Calculated properties

amorphous SiO2 with 2.1 OSiMe3 and 2.1 OH per nm², surface O atom (bonded to H and Si; accepting an H bond from O, donating an H bond to O; 3.8 Å below the surface's top heavy atom) / HSE06 ΔSCF on r2SCAN+rVV10 geometries (remark: its lab check passed, but had no case like this; one small patch, and a learned potential made the glass; the surface is metastable, as it has a lower form) / O 1s core-electron binding energy (CEBE) relative to vacuum after calibration to a single measured line 538.10 eV / oxygen 1s core-electron binding energy shift (ΔCEBE) from the same level in the substrate 0.56 eV